Computed values

## amorphous In-Zn oxide (In:Zn = 5:1), Zn atom (bonded to 4 O; to 5 O without the defect; 3.07 Å from the defect) at interstitial H (charge -1; as H on metal; nearest metals In at 1.8 Å, In at 1.9 Å, In at 2.1 Å, Zn at 3.1 Å and In at 3.4 Å)
r2SCAN meta-GGA results
remark: such values missed their lab check; a learned potential made the glass; the structure isn't a minimum in HSE06; usually not the lowest form at this charge
C_Q (e²qQ/h) of ⁶⁷Zn: 43.2 MHz
EFG asymmetry parameter η: 0.42

## amorphous Ga-Zn oxide (Ga:Zn = 1:1), Zn atom (bonded to 6 O; 3.73 Å from the defect) at an O vacancy holding one H (charge -1; as H on metal; the missing O was bonded to 2 Ga and 2 Zn; nearest metals Ga at 1.1 Å, Ga at 1.7 Å, Zn at 2.3 Å, Zn at 2.4 Å and Zn at 3.5 Å)
LAK on r2SCAN geometries results
remark: such values missed their lab check; a learned potential made the glass; metals trap two of the electrons
C_Q (e²qQ/h) of ⁶⁷Zn: 18.9 MHz

## amorphous Ga-Zn mixed oxide with a molar Ga-to-Zn ratio of 1:2, Zn atom (bonded to 4 O; 3.91 Å from the defect) at an O vacancy (charge 0; the missing O was bonded to 1 Ga and 3 Zn; nearest metals Zn at 1.4 Å, Ga at 1.7 Å, Zn at 1.9 Å, Zn at 2.4 Å and Zn at 3.4 Å)
r2SCAN meta-GGA results
remark: such values missed their lab check; a learned potential made the glass
C_Q (e²qQ/h) of ⁶⁷Zn: 23.0 MHz
EFG asymmetry parameter η: 0.22

## amorphous Ga-Zn oxide (Ga:Zn = 2:1), Zn atom (bonded to 4 O; 3.22 Å from the defect) at interstitial H (charge -1; as a hydroxyl; nearest metals Ga at 2.5 Å, Ga at 2.5 Å, Ga at 2.6 Å, Ga at 3.0 Å and Ga at 3.1 Å)
LAK on r2SCAN geometries results
remark: such values missed their lab check; a learned potential made the glass; metals trap two of the electrons; includes a lasting rearrangement of the glass
C_Q (e²qQ/h) of ⁶⁷Zn: -27.8 MHz